{"formula": "α-quartz SiO2", "sg": "P3221", "case": "F on O's site next to a vacancy of Si, charge -2, C1 symmetry", "xc": "HSE06 at r²SCAN's lattice", "bond length r(F–Si) in the defect centre [angstrom]": 1.562}
{"formula": "clean Si-Co-Si trilayer-terminated CoSi2(111)", "case": "F atom (bonded to Si of the surface; one of 3 alike) of reacted NF3 (split into N (on Co and Si) and 3 × F (on Si)), coverage 0.91 per nm²", "xc": "r²SCAN+rVV10", "remark": "other products may be lower", "F(adsorbate)-Si(surface) bond distance [angstrom]": 1.60, "height relative to the topmost heavy atom of the surface before adsorption [angstrom]": 1.5}
{"formula": "bare Si(100) slab with p(2×2) dimer buckling", "case": "F atom (in F3Si; bonded to Si; one of 3 alike) of reacted SiF4 (split into F3Si (on Si) and F (on Si)), coverage 0.85 per nm²", "xc": "r²SCAN+rVV10", "remark": "other products may be lower", "r(F-Si) [angstrom]": 1.58, "height relative to the topmost heavy atom of the surface before adsorption [angstrom]": 2.6}
{"formula": "4H-SiC(0001):OH (all top Si atoms singly terminated)", "case": "F atom (bonded to Si of the surface; accepting an H bond from O) of reacted F2 (split into F (on Si) and HF (with H from the slab, with no bond to the surface)), coverage 1.02 per nm²", "xc": "r²SCAN+rVV10", "remark": "an idealized termination; other products may be lower", "F(adsorbate)-Si(surface) bond distance [angstrom]": 1.60, "H···A contact length of the accepted hydrogen bond (D = O) [angstrom]": 1.84, "height relative to the topmost heavy atom of the surface before adsorption [angstrom]": 0.1}
{"formula": "bare RuAl (110) substrate", "case": "F atom (bonded to Si) of intact adsorbed SiF4, coverage 1.00 per nm²", "xc": "r²SCAN+rVV10", "remark": "partly dissociated, with a bond stretched by over 18%; at best metastable, as a reacted form is lower", "r(F-Si) [angstrom]": 1.58, "height relative to the topmost heavy atom of the surface before adsorption [angstrom]": 3.4}